Simulation summary

1. high-temperature hexagonal BaAl$_{2}$O$_{4}$: DFT-HSE06 computed bandgap energy 5.64 eV [measured: BaAl2O4 (P63): band gap = 5.8 eV (approximate)]
2. ThRh$_{4}$B$_{4}$ in P4$_{2}$/nmc: DFT-PBEsol calculated density 10.71 g/cm^3, energy relative to competing phases 22 meV atom⁻¹, density of states at the Fermi energy 0.36 per eV per atom
3. ordered Mg$_{0.5}$Cd$_{0.5}$Se in P$\bar{4}$m2: r2SCANh computed smallest valence-to-conduction band separation at the same k-point 2.59 eV, calculated density 4.46 g/cm^3, energy relative to competing phases 5 meV atom⁻¹
4. TaCuGa in Cmcm: DFT-r2SCAN net spin moment 0.00 μB per atom
5. Tm$_{7}$Ta$_{8}$VC$_{16}$ in P$\bar{1}$, no spin: DFT-r2SCAN formation energy -0.69 eV/atom
6. MnFe$_{7}$(PO$_{4}$)$_{8}$ in Pm: r2SCAN+U formation energy -2.21 eV/atom
7. ordered AgGa$_{0.875}$Al$_{0.125}$O$_{2}$ in C2/m: r2SCANh computed bandgap energy 1.99 eV
8. BaRuP in P4/nmm: DFT-r2SCAN shear modulus 20 GPa, E 52 GPa
9. DyMg2In3 in P4/mmm: DFT-r2SCAN (remark: 4f levels left out) computed bandgap energy 0.00 eV
10. Sc$_{6}$CoRu$_{5}$(011) surface in Immm: DFT-r2SCAN (remark: on (011), O next to Sc, H to Co and Sc) E$_{a}$(H$_{2}$O* dissociation, r2SCAN) 0.19 eV, r2SCAN transition-state energy for H$_{2}$O dissociation -0.829 eV
11. Tm$_{4}$Ga$_{3}$Si in Pmm2: DFT-r2SCAN volume 22.0 Å³ per atom
12. GaAs, sodium-for-gallium substitution: the study of a defect (r2SCAN, against HSE06's band edges) mid-gap defect formation energy in the most favourable chemical-potential limit 2.19 eV
13. TmNiGa4 in Cmcm: DFT-r2SCAN shear modulus 53 GPa, E 136 GPa
14. Mn$_{2}$Pd$_{3}$ in Cmmm: DFT-r2SCAN net spin moment 0.00 μB per atom
15. Zr2BN in P4/mmm: DFT-r2SCAN calculated density 6.49 g/cm^3, energy relative to competing phases 85 meV atom⁻¹, E$_{coh}$ 6.91 eV/atom, density of states at the Fermi energy 0.20 per eV per atom
16. Ir3Zn8 in C2/m: RPBE energy of adsorption of OH (GGA-RPBE) -0.37 eV, RPBE ΔE$_{ads}$(*Cl) -1.05 eV, relative adsorption energy E$_{ad}$(Cl) − E$_{ad}$(OH) at the RPBE level -0.687 eV
17. Ag2CdSiSe2S2 in C2: DFT-r2SCAN formation energy -0.50 eV/atom
18. CuAu-type In$_{0.5}$Ga$_{0.5}$P: HSE06 with spin-orbit coupling where it matters, averaged at 300 K, over all directions average hole effective mass (HSE06) 0.47 m_0
19. Hf8Sn7O32N in Fmmm, (010) surface: DFT-r2SCAN (remark: perhaps lowered by a distortion) E$_{surf}$ 0.73 J/m^2
20. AgAuAl$_{2}$O$_{4}$ in P$\bar{6}$m2: DFT-r2SCAN formation energy -2.13 eV/atom
21. Mg$_{24}$NiB$_{8}$N$_{24}$ in P3m1, no spin: DFT-r2SCAN volume 12.4 Å³ per atom
22. Sr$_{8}$CrHf$_{7}$N$_{16}$(13$\bar{1}$) surface in C2/m: DFT-r2SCAN E$_{surf}$ 0.75 J/m^2
23. TeSe$_{2}$ in P$\bar{3}$m1, no spin: r2SCAN+D4 formation energy 0.01 eV/atom
24. Sr$_{2}$MnTiO$_{5}$ in Ima2: r2SCAN+U volume 13.7 Å³ per atom